Computed values

Formula	Space group	Case	Theory	Mean Fermi velocity [10⁵ m/s]	Energy relative to the unstrained cell [meV/atom]	Uniaxial stress, positive in tension [GPa]
Ni1 Ru1 W2	Pmm2	uniaxial strain ∥ [001]: -1%	r2SCAN-L	3.466	1.516	-3.168